Calculated properties

TASK gives CsLiZnS2 (I-4m2) a calculated band gap of 4.26 eV.